1. TlNaNiF4 (space group I4mm): DFT-PBEsol crystallographic density Dx 5.913 g/cm3, average nearest-neighbor distance 2.136 Å, cell parameter a 3.984 Å, unit-cell edge length c 12.81 Å, mean bond length between the Tl site and its 9 nearest neighbours 2.830 Å
2. PbAs2S2Te2 (space group R3m): rev-vdW-DF2 crystallographic density Dx 6.434 g/cm3, average nearest-neighbor distance 2.837 Å, cell parameter a 4.026 Å, unit-cell edge length c 37.32 Å, mean first-shell distance ⟨R⟩ for the As site 2.767 Å